Q: What does PBEsol on r2SCAN geometries give for Ir substituted at the Zr position in non-crystalline Ni$_{50}$Zr$_{50}$ (mean over sites) (remark: not checked against measurements; a learned potential made the glass; some hops differ from the host atom's; only 1 site gave a value; sites were chosen for an easy hop of the host's atom)?
A: The solute–vacancy binding energy for an adjacent Zr vacancy (positive = attraction) is -0.24 eV.

Q: What does DFT (r2SCAN) give for Ru on Zr's site in amorphous Ni50Zr50 (mean over sites) (remark: not checked against measurements; a learned potential made the glass; only 1 site gave a value; sites were chosen for an easy hop of the host's atom)?
A: The solute–vacancy binding energy for an adjacent Zr vacancy (positive = attraction) is -0.18 eV and the E$_m$ into a neighbouring V_Zr is 0.90 eV.

Task: estimate the DFT (r2SCAN) result for Ir substituted at the Zr position in non-crystalline Zr$_{41}$Si$_{11}$N$_{48}$ (mean over sites) (remark: not checked against measurements; a learned potential made the glass; some hops don't start from their lowest state; some hops differ from the host atom's; only 2 sites gave a value; sites were chosen for an easy hop of the host's atom).
Answer: solute–vacancy binding energy for an adjacent Zr vacancy (positive = attraction) 0.08 eV

Q: What does PBEsol on r2SCAN geometries give for W substituted at the Zr position in non-crystalline Ru$_{50}$Zr$_{50}$ (mean over sites) (remark: not checked against measurements; a learned potential made the glass; only 1 site gave a value; sites were chosen for an easy hop of the host's atom)?
A: The solute–vacancy binding energy for an adjacent Zr vacancy (positive = attraction) is -0.13 eV and the E$_m$ into a neighbouring V_Zr is 0.69 eV.

Task: estimate the DFT (r2SCAN) result for Ir substituted at the Zr position in non-crystalline ZrB$_2$ (mean over sites) (remark: not checked against measurements; a learned potential made the glass; some hops don't start from their lowest state; some hops differ from the host atom's; sites were chosen for an easy hop of the host's atom).
Answer: solute–vacancy binding energy for an adjacent Zr vacancy (positive = attraction) 0.19 eV and vacancy-hop activation energy relative to Zr self-diffusion (migration barrier difference minus binding energy) -0.15 eV

Task: estimate the RPBE on r2SCAN geometries result for Al substituted at the Zr position in non-crystalline Zr$_{41}$Si$_{11}$N$_{48}$ (mean over sites) (remark: not checked against measurements; a learned potential made the glass; sites were chosen for an easy hop of the host's atom).
Answer: solute–vacancy binding energy for an adjacent Zr vacancy (positive = attraction) -0.25 eV, E$_m$ into a neighbouring V_Zr 1.12 eV and vacancy-hop activation energy relative to Zr self-diffusion (migration barrier difference minus binding energy) -0.45 eV

Q: What does RPBE on r2SCAN geometries give for Ru substituted at the Zr position in non-crystalline Ru$_{50}$Zr$_{50}$ (mean over sites) (remark: not checked against measurements; a learned potential made the glass; only 1 site gave a value; sites were chosen for an easy hop of the host's atom)?
A: The solute–vacancy binding energy for an adjacent Zr vacancy (positive = attraction) is -0.12 eV and the E$_m$ into a neighbouring V_Zr is 0.61 eV.

Q: What does DFT (r2SCAN) give for Ir substituted at the Zr position in non-crystalline Ru$_{50}$Zr$_{50}$ (mean over sites) (remark: not checked against measurements; a learned potential made the glass; only 1 site gave a value; sites were chosen for an easy hop of the host's atom)?
A: The solute–vacancy binding energy for an adjacent Zr vacancy (positive = attraction) is -0.06 eV and the E$_m$ into a neighbouring V_Zr is 0.41 eV.

Q: What does RPBE on r2SCAN geometries give for Rh substituted at the Zr position in non-crystalline Ni$_{50}$Zr$_{50}$ (mean over sites) (remark: not checked against measurements; a learned potential made the glass; only 1 site gave a value; sites were chosen for an easy hop of the host's atom)?
A: The solute–vacancy binding energy for an adjacent Zr vacancy (positive = attraction) is -0.20 eV and the E$_m$ into a neighbouring V_Zr is 0.72 eV.

Q: What does DFT (r2SCAN) give for Au substituted at the Zr position in non-crystalline Ni$_{50}$Zr$_{50}$ (mean over sites) (remark: not checked against measurements; a learned potential made the glass; only 1 site gave a value; sites were chosen for an easy hop of the host's atom)?
A: The solute–vacancy binding energy for an adjacent Zr vacancy (positive = attraction) is -0.20 eV and the E$_m$ into a neighbouring V_Zr is 0.41 eV.